Computed values

DFT (r2SCAN) gives a P_Si-O_i pair in α-quartz SiO2 [P3_221] (μ_tot(q = 0) = 1 μB, μ_tot(q = -1) = 0 μB, q = -1 in a metastable atomic configuration) a generalized coordinate change ΔQ, charge states 0/-1 of 3.15 amu^½ Å and a maximum atomic displacement between charge states 0 and -1 of 0.43 Å. rev-vdW-DF2 gives the band of the symmetric Ru-Si stretch of SiH bonded to three Ru (one mode per cell) at the reacting site before the step SiH2* → SiH* + H* (earlier: SiH4 dissociates at its bond to H, then the fragment gives H to the face) on bare ruthenium (0001) substrate (cell area 1.0 nm²) (remark: not checked against measurements; one H had left the Si atom beforehand, which the equation doesn't show) an absolute IR intensity A per cell (E-field perpendicular to the surface) of 2.7 km/mol. PBE0-D3(BJ)/SMD//B3LYP-D4 predicts that the H3PO4-mediated scission of the Si–O bond of Si(CH2NH2)(OH)2-OSiH3, a cluster model of a low-κ film or a silane monolayer, in water (3 extra explicit H2O, [etchant] = 1 M, associative pathway) (remark: this method missed its lab check) has an activation free energy at 25 °C (largest rise from the reactants or any earlier minimum) of 53.0 kJ/mol and a lg(k/s⁻¹) per bond from Eyring theory at 25 °C and c(etchant) = 1 mol/L of 3.5. harmonic transition-state theory on rev-vdW-DF2 gives Ni(CH2CHCH2)2* → Ni(CH2CHCH2)(CH2CCH2)* + H* on Si-terminated NiSi2(111) with 15.6 Si/nm² preadsorbed (surface cell area 1.15 nm²) (remark: this method missed its lab check on clean surfaces' barriers; the barrier may be too low, as DFT didn't follow the whole path; may be too fast, as any rise to the separated fragments isn't counted) a base-10 logarithm of the forward reaction rate constant in s⁻¹ at 200 °C of -4.4, a base-10 logarithm of the forward reaction rate constant in s⁻¹ at 300 °C of -1.1, a base-10 logarithm of the forward reaction rate constant in s⁻¹ at 400 °C of 1.2 and a log10 of the reaction probability per incident gas molecule at 300 °C of -2.5. ωB97M-V/SMD//B3LYP-D4 gives the second transition state in the aqueous oxidation of the Si-H bond of Si(SiH3)(OH)2-H (a cluster model of silicon) by peracetic acid (3 further explicit waters, etchant at 1 mol/L, multistep oxidation; at this point: H-O forms, Si-H breaks and O-O breaks) a WBI of the Si–H bond to the leaving group of 0.63, an IAO-derived charge of the silicon center of 1.31 e and an IAO-derived partial atomic charge on the H being displaced of -0.17 e. rev-vdW-DF2 gives atomic I adsorbed on Ni/Si-terminated NiSi(111) precovered with 2.6 PF3 per nm² (1.16 nm² cell) a shortest I–Si bond length between adsorbate and surface of 2.53 Å. DFT (r2SCAN) gives NbLiO3 [R3c] (LiNbO3-type, uniaxial compression along [0001], other stress components relaxed) (remark: past the first instability in r2SCAN) an elastic strain energy per atom under a compressive strain of 16% of 190.9 meV/atom. DFT (PBEsol) predicts that the band of the Si-B stretch of BH2 bonded to two Si (one mode per cell) at the reacting site after the step BH3(g) → BH2* + H* (at neighbouring atoms of two dimers in one row (bare Si and bare Si)) on otherwise H-covered Si(001)-2×1 (2.4 nm² cell) (remark: the product may have lower forms) has a mean length of the bonds involved in the stretch of 1.917 Å.